Computed values

* B4NP2As (Cm, monoclinic), (010) facet, 7.6-Å-thick slab: HSE06 (remark: doubtful: it includes the strain energy of another functional's geometry) surface energy σ 0.27 J/m^2
* Hg3Zn12S3As2Se10 (Cm), close pair: r2SCAN (remark: doubtful) E(pair) − E(isolated defects) -0.224 eV
* V3S4 (P63/m, hexagonal), substitutional F impurity at the S site (F_S) (6-fold site), site fraction 1/16: r²SCAN+D3(BJ) D(E) averaged from about 0.4 eV below to about 0.4 eV above E_F 0.490 states/eV per atom
* Mn5Co2 (C2/c): MEAM (force field) lowest zone-center optical phonon frequency (negative if imaginary) 105.7 cm^-1
* LiTlZnSe2 (C2/m, monoclinic), (010) facet, 6.2-Å-thick slab: HSE12+SOC VBM depth below vacuum 5.65 eV
* Al4NP3 (R3m): r2SCAN calculated minimum vertical band gap 0.874 eV
* In2BiSe2S2 (Imma, orthorhombic): PBEsol formation enthalpy -0.41 eV/atom
* Cr2Co5Ni (I4/mmm, tetragonal): PBEsol (remark: doubtful) crystallographic density D_x 9.156 g/cm3, ⟨d_NN⟩ 2.444 angstrom, cell parameter a 4.909 angstrom, unit-cell parameter c 6.885 angstrom, average nearest-neighbor distance around Ni (CN = 12) 2.448 angstrom, average nearest-neighbor distance around Co (CN = 12) 2.448 angstrom
* Sc3AuAl2, (110) film, about 10 Å thick, with Ga for the outermost Al: PBEsol work function Φ 3.90 eV
* TaCo6Si6 (P6/mmm, hexagonal), (10-11) facet, 7.3-Å-thick slab: HISS D(E) averaged from about 0.2 eV below to about 0.2 eV above E_F 0.329 states/eV per atom
* MgZn2O3 (Pmn21, orthorhombic), (010) facet, 9.6-Å-thick slab: AM05 (remark: doubtful: it includes the strain energy of another functional's geometry) surface energy σ 1.44 J/m^2
* NaCuHf2Se5 (P21/m, monoclinic), substitutional Mg impurity at the Cu site (MgCu), site fraction 1/4: r²SCAN+D3(BJ) substitution energy E_sub -0.59 eV
* BaSr2Ag6 (P6/mmm), (10-10) surface, 21.4 Å film: r2SCAN D(E) averaged from about 0.2 eV below to about 0.2 eV above E_F 0.361 states/eV per atom
* Sr2ZrTiO6 (I4/m): rigid-ion Morse (force field) V/N 13.1 Å^3/atom
* LaLuAl2O6 (Imm2), neutral Lu-on-La antisite, 40-atom cell: r2SCAN mean outward relaxation of the nearest neighbours around the defect -0.045 angstrom, largest atomic shift in the host crystal 0.175 angstrom
* La2Cr2C3 (C2/m), Mo substituting for Cr, 1 in 8: vdW-DF-cx (remark: doubtful: it includes the strain energy of another functional's geometry) substitution energy E_sub 0.12 eV